{"formula": "AlH(CH3)2 on the Al-terminated (110) surface of γ-TiAl bearing 7.3 I atoms per nm²", "case": "A = 1.37 nm²", "xc": "rev-vdW-DF2", "remark": "the surface itself rearranges; the layer rearranges into a lower form than its reference; an adsorbed state may be short-lived; the layer has a lower arrangement that the search missed; the search may have missed a lower arrangement of the layer; may include a further rebuilding of the surface", "shortest interfacial H–Al bond, adsorbate H to surface Al [angstrom]": 1.74, "longest Al–C bond in the adsorbed species [angstrom]": 1.97, "r(Al–H) within the adsorbate [angstrom]": 1.76}